Calculated properties

With a mean-field microkinetic model on RPBE//rev-vdW-DF2 (worse than guessing on published processes), we obtain for thermal ALD of Pt on Pt(111) using Pt(acac)2 and Si2H6 (doses: 10 Pa for 2 s then 100 Pa for 10 s, with 5 s purges, acac: acetylacetonate) (remark: this model missed its lab check; the model has no sink for the precursor's carbon, so any that stays limits growth; saturation is unsure, as dense layers rebuild the surface; no growth of Pt, with solid PtSi favoured; that may be false, as this functional puts deposition too far uphill) a net growth per cycle (GPC) of Pt at 100 °C of 0.00 atoms/nm², a net growth per cycle (GPC) of Pt at 200 °C of 0.00 atoms/nm², a net growth per cycle (GPC) of Pt at 300 °C of 0.00 atoms/nm² and a net growth per cycle (GPC) of Pt at 400 °C of 0.00 atoms/nm².